Formula; Symmetry; Case; Functional; Remark; Result
La6PSb5; C2/m; -; DFT (r2SCAN); -; D(E) averaged from about 0.4 eV below to about 0.4 eV above EF 0.126 states/eV per atom
tetragonal Ir8Co; #139; neutral Co-on-Ir antisite defect (next to 2 Co and 10 Ir), calculated in a cell of 27 atoms; DFT (PBEsol); -; "D(E) averaged from about 0.4 eV below to about 0.4 eV above EF 1.103 states/eV per atom; spin polarization P close to the Fermi level 2.28 %; largest single-site spin moment (m_max) 1.062 μ_B"
trigonal ScZrSnC; #164; neutral C vacancy (next to 6 Zr), calculated in a cell of 32 atoms; DFT (r2SCAN); -; D(E) averaged from about 0.4 eV below to about 0.4 eV above EF 0.437 states/eV per atom
tetragonal CaAg5In; #119; neutral He in an interstitial position, calculated in a cell of 28 atoms; r2SCAN+SOC; -; D(E) averaged from about 0.4 eV below to about 0.4 eV above EF 0.346 states/eV per atom
cubic Pd2AgSn; #225; -; DFT (LDA); -; D(E) averaged from about 0.4 eV below to about 0.4 eV above EF 0.380 states/eV per atom
rhombohedral Zr2Ta3C5; #166; -; HSE12s; -; D(E) averaged from about 0.4 eV below to about 0.4 eV above EF 0.225 states/eV per atom
tetragonal Ta3Mo2; #139; neutral Mo vacancy, calculated in a cell of 25 atoms; hybrid DFT (HSE06); -; D(E) averaged from about 0.4 eV below to about 0.4 eV above EF 0.773 states/eV per atom
cubic TaCo2Al; #225; vanadium at the Ta position, sublattice concentration 1/8; DFT (r2SCAN); -; "D(E) averaged from about 0.4 eV below to about 0.4 eV above EF 0.229 states/eV per atom; spin polarization P close to the Fermi level 96.81 %; total magnetization of the cell 16 μ_B; largest single-site spin moment (m_max) 1.173 μ_B"
orthorhombic LaPtPd4; #65; -; r2SCAN+rVV10; -; D(E) averaged from about 0.4 eV below to about 0.4 eV above EF 0.675 states/eV per atom
tetragonal MnFeSn4; #97; Re at the Mn position, sublattice concentration 1/4; DFT (PBEsol); -; "D(E) averaged from about 0.4 eV below to about 0.4 eV above EF 0.614 states/eV per atom; spin polarization P close to the Fermi level -28.10 %; total magnetization of the cell 12.7 μ_B; largest single-site spin moment (m_max) 2.355 μ_B"
trigonal CaAu6Ga2; #162; neutral Ca-on-Ga antisite defect, calculated in a cell of 27 atoms; mTASK; -; D(E) averaged from about 0.4 eV below to about 0.4 eV above EF 0.302 states/eV per atom
hexagonal MoCrC2; #194; Nb at the Cr position, sublattice concentration 1/8; DFT (PBEsol); -; D(E) averaged from about 0.4 eV below to about 0.4 eV above EF 0.569 states/eV per atom
Nb5Mo7Pt2Al2; Pm; -; hybrid DFT (HSE06); -; D(E) averaged from about 0.4 eV below to about 0.4 eV above EF 0.724 states/eV per atom
cubic TiRhCuAl; #216; Zn at the Al position, sublattice concentration 1/8; hybrid DFT (HSE06); -; D(E) averaged from about 0.4 eV below to about 0.4 eV above EF 0.565 states/eV per atom
tetragonal RhCo4Al5; #123; Ir at the Rh position, sublattice concentration 1/4; DFT (r2SCAN); doubtful; "D(E) averaged from about 0.4 eV below to about 0.4 eV above EF 0.267 states/eV per atom; spin polarization P close to the Fermi level 29.05 %; total magnetization of the cell 1.874 μ_B; largest single-site spin moment (m_max) 0.861 μ_B"
orthorhombic TaNbPd4; #65; -; HISS; -; "D(E) averaged from about 0.4 eV below to about 0.4 eV above EF 0.327 states/eV per atom; formation energy referenced to the I4/mmm phases of TaPd2 and NbPd2 -1.099 meV atom⁻¹"
monoclinic Nb5Te; #12; -; hybrid DFT (HSE06); -; D(E) averaged from about 0.4 eV below to about 0.4 eV above EF 0.528 states/eV per atom
rhombohedral TaWMo4Al2; #166; Hf at the Ta position, sublattice concentration 1/4; DFT (PBEsol); -; D(E) averaged from about 0.4 eV below to about 0.4 eV above EF 0.950 states/eV per atom
hexagonal BaMg6Au4; #187; -; DFT (r2SCAN); -; D(E) averaged from about 0.4 eV below to about 0.4 eV above EF 0.465 states/eV per atom
rhombohedral Ca4Pt2Pd; #166; -; r2SCAN+SOC; -; D(E) averaged from about 0.4 eV below to about 0.4 eV above EF 0.306 states/eV per atom
Ti6O; C2/m; P substituting for O, 1 in 4; BLYP; -; D(E) averaged from about 0.4 eV below to about 0.4 eV above EF 0.978 states/eV per atom
Au2AgTe4; C2/c; -; hybrid DFT (HSE06); -; D(E) averaged from about 0.4 eV below to about 0.4 eV above EF 0.340 states/eV per atom
VMo2NbS8; Cm; neutral S vacancy (site 8 of 8), 24-atom cell; HSE06+D3(BJ); -; D(E) averaged from about 0.4 eV below to about 0.4 eV above EF 0.268 states/eV per atom
tetragonal BaIr2B2; #139; -; SCAN; -; D(E) averaged from about 0.4 eV below to about 0.4 eV above EF 0.250 states/eV per atom
Pt3In4; R-3m; Mg substituting for In (7-fold site), 1 in 16; r2SCAN+SOC; -; D(E) averaged from about 0.4 eV below to about 0.4 eV above EF 0.391 states/eV per atom
orthorhombic PtAu3; #25; neutral Au vacancy (site 3 of 3), calculated in a cell of 32 atoms; DFT (r2SCAN); -; D(E) averaged from about 0.4 eV below to about 0.4 eV above EF 0.422 states/eV per atom
Mg2Sc3Pd3; P63/mcm; -; DFT (PBEsol); -; D(E) averaged from about 0.4 eV below to about 0.4 eV above EF 0.750 states/eV per atom
SrCa2LaIr; P4/mmm; neutral Ca-on-Sr antisite, 30-atom cell; rev-vdW-DF2; -; D(E) averaged from about 0.4 eV below to about 0.4 eV above EF 0.749 states/eV per atom
alpha-tungsten monocarbide; -; Mg at the W position, doped with 4.17% magnesium; HSEsol; -; D(E) averaged from about 0.4 eV below to about 0.4 eV above EF 0.167 states/eV per atom
Zr2Ti2NbN5; R3m; neutral Nb-on-Zr antisite (site 1 of 2), 40-atom cell; r2SCAN+SOC; doubtful: the cells may differ in a second way, such as a distortion that only some of them made, so their differences needn't come from the stated change; D(E) averaged from about 0.4 eV below to about 0.4 eV above EF 0.376 states/eV per atom
Sc6InAl5; C2/m; Ga substituting for Al (site 3 of 3), 1 in 10; DFT (LDA); -; D(E) averaged from about 0.4 eV below to about 0.4 eV above EF 0.585 states/eV per atom
tetragonal W5MoAl2; #115; neutral Mo vacancy, calculated in a cell of 32 atoms; DFT (r2SCAN); -; D(E) averaged from about 0.4 eV below to about 0.4 eV above EF 0.445 states/eV per atom